First-principles data

Ag14Pt8F in P3m1, trigonal
functional: r2SCAN meta-GGA
average volume per atom: 16 Å³/atom